Nb_i in amorphous Ru<sub>50</sub>Zr<sub>50</sub>, relaxed from the largest voids, mean over sites; DFT (r2SCAN) (remark: a learned potential made the glass); Bader charge of Nb at rest: 0.46 e; Bader atomic volume of Nb in the relaxed resting position: 17.8 Å^3; magnetic moment of Nb at rest: 0 μ_B; distance from Nb to its nearest neighbor at rest: 2.48 Å
an extra Nb atom in amorphous Mo2C, relaxed from the largest voids, mean over sites; DFT (r2SCAN) (remark: a learned potential made the glass); Bader charge of Nb at rest: 1.15 e; Bader atomic volume of Nb in the relaxed resting position: 13.4 Å^3; magnetic moment of Nb at rest: 0 μ_B; distance from Nb to its nearest neighbor at rest: 2.21 Å